First-principles data

According to harmonic transition-state theory on r2SCAN+rVV10//rev-vdW-DF2, SiFI2* → SiI2* + F* on the Mo/Si-terminated (110) surface of tetragonal MoSi2 (remark: the same calculation in rev-vdW-DF2 missed its lab check on barriers) has a 200 °C forward rate constant, log10(k/s⁻¹) of -3.3, a 300 °C forward rate constant, log10(k/s⁻¹) of -0.5, a 400 °C forward rate constant, log10(k/s⁻¹) of 1.5 and a log10 of the site-normalized backward rate constant in s⁻¹ at unit coverages, 300 °C of 6.5. At the r2SCAN+rVV10 level, a neutral N atom on Si's site in clean Si(001)-2×1, calculated in a cell of four dimers (periodic surface cell, 1.18 nm²) (remark: includes a rearrangement of the surface) shows a mean N–host bond length ⟨d⟩ at a site in the outermost atomic layer of 1.82 Å, a mean N–host bond length at a layer-3 site between the dimer rows of 1.83 Å, a mean N–host bond distance at a third-layer site beneath a dimer row of 1.95 Å, a mean N–host bond length at a layer-4 site between the dimer rows of 1.83 Å, a mean N–host bond length in the fourth atomic layer (under a dimer row) of 1.82 Å and a d_avg of the N–host bonds with N in atomic layer 6 of 2.01 Å. According to TASK, H interstitial near the Ge(111) interface with GeO2 (6.2 Å into the Ge from interface 1, bonded to 2 Ge at charge +1, bonded to 1 Ge at charge -1) (remark: one site in one model; a metastable level in HSE06; the same calculation in HSE06 missed its lab check) has a (+1/0) charge transition level above the Ge VBM of 0.41 eV and a (0/-1) charge transition level above the Ge VBM of 0.10 eV. At the ωB97M-V/SMD//B3LYP-D4 level, the aqueous-phase reaction of F⁻ with Si(SiH3)(OH)2-SiH3 (Si cluster model) that breaks the Si-Si bond (2 additional explicit water molecules, 1 M etchant, associative mechanism) (remark: this method missed its lab check) shows a gas-phase electronic term ΔE‡_gas of the Gibbs energy of activation at 25 °C of -128.8 kJ/mol, a solvation contribution to the Gibbs free energy of activation (implicit solvent, 25 °C) of 95.0 kJ/mol, a ΔZPE‡ at 25 °C of 10.4 kJ/mol, a thermal enthalpy part of the Gibbs energy barrier at 25 °C of -1.6 kJ/mol and a −TΔS contribution to ΔG‡ at 25 °C of 53.5 kJ/mol. At the PBEsol ΔSCF on r2SCAN+rVV10 geometries level, an O atom (bonded to C and Hf) of intact adsorbed Hf(OtBu)4 on bare Mo(110) (coverage 0.65 per nm²) (remark: not checked against measurements) shows a core-level O 1s binding-energy shift (relative to O bonded to C and Hf in gaseous Hf(OtBu)4, after adding the adsorbate-free surface's work function) of -0.42 eV. At the HSE06 on r2SCAN geometries level, a Ga atom (bonded to 4 O at 1.79 to 1.92 Å) in a-InGaO (In:Ga = 2:1) (quenched structure 5, no defects) (remark: such values missed their lab check; a learned potential made the glass) shows a ⁷¹Ga quadrupole coupling C_Q (eQV_zz/h) of -15.7 MHz. According to r2SCAN+rVV10, a loss peak (mostly the antisymmetric Si-H stretch of SiH2 bonded to two Ge) in the infrared difference spectrum (after less before, reacting groups only, field normal to the surface, 20 cm-1 line width) of the step SiH2* → SiH* + H* (bridging neighbouring atoms of two dimers in one row (Ge and Ge)) on otherwise pristine 2×1-reconstructed silicon (001) surface (supercell cross-section 2.4 nm²) (remark: not checked against measurements; the product may have lower forms) has an infrared (IR) absorption intensity lost per simulation cell, as for one line of the same height of 29 km/mol. At the harmonic transition-state theory on r2SCAN+rVV10//rev-vdW-DF2 level, the reaction Pt(cyclo[CH2CH2CHCHCH2CHCHCH])(CH3)2* → Pt(CH3)2* + cyclo[CH2CH2CHCHCH2CHCHCH]* on Pt(111) (remark: the same calculation in rev-vdW-DF2 missed its lab check on barriers; an adsorbate's ring lies on the surface, and has nearly left its metal) shows a 200 °C forward rate constant, log10(k/s⁻¹) of 6.3, a 300 °C forward rate constant, log10(k/s⁻¹) of 7.7 and a 400 °C forward rate constant, log10(k/s⁻¹) of 8.6. According to r2SCAN meta-GGA, Hf diffusion along the Σ5(310)[001] STGB in fcc Cu (remark: this method missed its lab check) has an E_seg relative to the most stable bulk Cu site (negative = bound) of -1.52 eV. At the r2SCAN ΔSCF on r2SCAN+rVV10 geometries level, a Si atom (in SiH3; bonded to 3 H, and to O of the surface) of reacted Si2H6 (split into SiH3 (on Si) and H4OSi (with OH from the slab, with no bond to the surface)) on dimerized (100) face of Si0.5Ge0.5, each dimer carrying OH on its silicon atom and H on its germanium atom, with the OH groups zigzagging from side to side along the row (coverage = 0.82/nm2) (remark: its lab check passed, but had no case like this; one random arrangement of the alloy; other products may be lower) shows a binding energy E_b of the silicon 2p3/2 level with respect to the vacuum level of the surface without adsorbates (calibrated to one measured line) of 106.53 eV, a binding energy offset of the silicon 2p3/2 photoemission peak from the substrate's own peak of 2.89 eV, a Si 2p3/2 CLS in the initial-state approximation, relative to the substrate peak of 0.34 eV and a final-state contribution to the Si 2p3/2 core-level shift relative to the substrate peak of 2.55 eV. At the rev-vdW-DF2 level, a CHC overlayer on the Al/Cu-terminated η2-CuAl(001) surface, indexed with b < c < a (cell cross-section 1.23 nm^2) (remark: not checked against measurements; the surface itself rearranges) shows a mean formation energy per adsorbate at 4.1 per nm², against CH4(g) and H2(g) of 3.66 eV, a mean formation energy per adsorbate at 5.7 per nm², against CH4(g) and H2(g) of 3.68 eV, a mean formation energy per adsorbate at 8.1 per nm², against CH4(g) and H2(g) of 3.76 eV, a mean formation energy per adsorbate at 9.7 per nm², against CH4(g) and H2(g) of 3.86 eV and a mean formation energy per adsorbate at 10.6 per nm², against CH4(g) and H2(g) of 3.93 eV. According to harmonic transition-state theory on RPBE//rev-vdW-DF2, SiH4* + F* → SiH3* + HF* on Ir(211) (12.8 F/nm² precoverage) (cell cross-section 1.09 nm^2) (remark: the layer rearranges into a higher form than its reference, and a lower one may exist; a pose with a barely broken bond is lower; an adsorbed state may be short-lived; it may split as it lands) has a log10 of the forward rate constant in s⁻¹ at 200 °C, per site at unit coverages of 4.2, a log10 of the forward rate constant in s⁻¹ at 300 °C, per site at unit coverages of 5.8 and a log10 of the forward rate constant in s⁻¹ at 400 °C, per site at unit coverages of 6.9. At the r2SCAN meta-GGA level, an O atom (bonded to 2 In, 1 Ga and 1 Zn; 2.84 Å from the defect) at an O vacancy with one H 3.2 Å away (charge -1; as H on metal; the missing O was bonded to 1 In, 1 Ga and 1 Zn; the metals nearest to the vacant site are In at 1.7 Å, In at 2.0 Å, In at 2.3 Å, Zn at 2.3 Å and Zn at 3.7 Å) in a-In–Ga–Zn–O with cation ratio In:Ga:Zn = 5:1:6 (remark: not checked against measurements; a learned potential made the glass; the structure isn't a minimum in HSE06; metals trap two of the electrons, and in HSE06 such forms are almost never as stable as charge +1; without the cell's charged background, about 0.2 eV higher per unit of positive charge; with the core hole its sign may differ) shows an initial-state chemical shift of the O 1s binding energy from its mean in the defect-free film of 0.18 eV and an O 1s BE shift (initial state only, same atom, defective minus pristine) of 0.06 eV. According to r2SCAN molecular dynamics, the recoil ejection of Al from the surface of (111) surface of aluminum, initially bare, with 29.0 fluorine atoms added per square nanometer (kick along the outward normal to the Al atom, which has 6 Al-F and 3 Al-Al bonds to the surface and lies 0.98 Å below the highest atom, 0.83 nm² cell at 0 K, one trajectory after a recoil of 22.91 eV) has a backward pull on the Al atom 4.28 fs into the trajectory of 7.74 eV/Å, a backward pull on the Al atom 8.94 fs into the trajectory of 2.50 eV/Å, a backward pull on the Al atom 13.04 fs into the trajectory of 0.77 eV/Å, a backward pull on the Al atom 18.05 fs into the trajectory of 4.25 eV/Å, a backward pull on the Al atom 22.48 fs into the trajectory of 6.26 eV/Å and a backward pull on the Al atom 28.44 fs into the trajectory of 5.04 eV/Å. At the G0W0@ωB97X-D3(BJ)//ωB97X-D3(BJ) level, gaseous SiH3(iPr) (name: isopropylsilane) shows a binding energy of occupied level 7, counted from the highest, with levels of like energy grouped of 15.0 eV, a binding energy of occupied level 8, counted from the highest, with levels of like energy grouped of 15.7 eV, a binding energy of occupied level 9, counted from the highest, with levels of like energy grouped of 17.6 eV and a binding energy of occupied level 10, counted from the highest, with levels of like energy grouped of 19.7 eV. At the HISS level, an O dangling bond (backed by one Al) with added H near the interface of amorphous Al2O3 on monolayer WSe2 (within non-crystalline Al2O3, 1.0 Å from interface no. 2) (remark: one site in one model; a lower structure may be missing; not checked against measurements) shows a H binding energy at fixed charge state q = 0 (free-atom reference, positive = bound) of 5.25 eV. At the r2SCAN+rVV10 level, the reaction Ga* + pyridine(g) → Ga(py)* (py = pyridine) at a top Ga atom (originally bonded to 5 F) on five-coordinate site of GaF3(01-12) (2.01 nm^2 surface supercell) (remark: not checked against measurements) shows a reaction energy for uptake of the ligand of -2.30 eV. At the ωB97M-V/C-PCM//B3LYP-D4 level, the aqueous reaction Ti(OH)3-OSi(OH)3 + H3PO4 (Ti–O cleavage, Ti silicate cluster model) (3 additional explicit waters, etchant concentration 1 mol/L, via initial coordination of the entering group to the metal) (remark: this method missed its lab check; the metal has fewer neighbors than in many solids, so may react far more easily than its film; the metal may hold too few waters; ωB97M-V's barriers on metals are below measured ones; forms with a further bridge, which can be much lower, were left out) shows a Gibbs free energy of activation ΔG‡ at 25 °C for the greatest climb from the reactants or any previously reached minimum of 49.9 kJ/mol and a per-bond log10 TST rate (rate in s⁻¹) for 1 M etchant at T = 25 °C of 4.1. At the HSE06 hybrid DFT level, the S_O–Si_Hf center in monoclinic HfO2 (space group No. 14) (charge -1, spin 1/2, on the O site with 4 Hf at a mean 2.20 Å, about C1 symmetry, nucleus: S with 1 Si at 2.26 Å and 3 Hf at 2.46 to 2.50 Å, part of the defect, 2.26 Å from the atom with the most spin) (remark: this charge is never the stable one; the isotropic part lacks core polarization) shows a ³³S principal hyperfine coupling constant of smallest magnitude of 120 MHz, a ³³S HFC tensor principal component (intermediate in magnitude) of 121 MHz and a ³³S HFC tensor principal component (largest in magnitude) of 134 MHz. At the r2SCAN+rVV10//rev-vdW-DF2 level, the elementary step SiBrCH3* → SiCH3* + Br* on the Si-terminated (210) surface of HfSi (cell with b < c < a) (remark: not checked against measurements) shows a surface reaction energy ΔE, each adsorbate in its own cell of 0.13 eV. According to PBEsol on r2SCAN geometries, germanium in place of an zirconium atom in amorphous ZrB2 (arithmetic mean over sites) (remark: not checked against measurements; a learned potential made the glass; some hops end in hardly any well; some hops differ from the host atom's; only 2 sites gave a value; sites were chosen for an easy hop of the host's atom) has an activation energy offset from zirconium self-diffusion by vacancy hopping (migration energy difference minus vacancy binding energy) of -1.05 eV. At the LAK ΔSCF on r2SCAN geometries level, an O atom (neighbours Ga at 1.87 Å (which has 4 O), Zn at 1.96 Å (4 O), Zn at 2.03 Å (4 O), Zn at 2.12 Å (4 O); 2.69 Å from the defect) at an O vacancy (charge +2; the missing O was bonded to 1 Ga and 2 Zn; nearest metals Zn at 2.3 Å, Zn at 2.6 Å, Ga at 2.9 Å, Zn at 3.1 Å and Zn at 3.1 Å) in amorphous Ga-Zn oxide (Ga:Zn = 1:2) (remark: not checked against measurements; a learned potential made the glass; without the cell's charged background, about 0.2 eV higher per unit of positive charge) shows an O 1s BE shift vs. mean O BE of the defect-free film of 0.67 eV. According to HSE06 hybrid DFT, In on Zn's site in MgZn7Se8 (space group F-43m) (an ordered alloy, on the 4b site with 4 Se neighbours at a mean 2.47 Å) (remark: a further charge may be stable; this method missed its lab check) has a max. stable charge state q of 1 e and a lowest stable charge state of 0.00 e. According to r2SCAN+rVV10, MoS2 (space group No. 194) (2H phase, stretched in the [0001] direction, transverse and shear stresses relaxed) has a deformation energy ΔE at 1% strain in tension of 0.2 meV per atom, a deformation energy ΔE at 2.5% strain in tension of 1.4 meV per atom, a deformation energy ΔE at 5% strain in tension of 4.9 meV per atom, a deformation energy ΔE at 7.5% strain in tension of 9.5 meV per atom, a deformation energy ΔE at 8.8% strain in tension of 12.0 meV per atom and a deformation energy ΔE at 10% strain in tension of 14.5 meV per atom.